DFT results

amorphous InGaZnO4 of low density (5.24 g/cm³), H atom (neighbours Zn at 1.59 Å (which has 3 O), Zn at 1.65 Å (3 O); nearest O at 2.55 and 2.62 Å) at an O vacancy holding one H (charge -1; as H on metal; the missing O was bonded to 1 Ga and 2 Zn; nearest metals Zn at 1.6 Å, Ga at 1.7 Å, Zn at 2.1 Å, Zn at 2.8 Å and Zn at 3.7 Å) | LAK on r²SCAN geometries (remark: such values missed their lab check, which had only other elements; a learned potential made the glass; it may ionize in a larger cell; metals trap two of the electrons, and in HSE06 such forms are almost never as stable as charge +1) | ²H QCC (C_Q) 0.079 MHz | EFG tensor asymmetry 0.42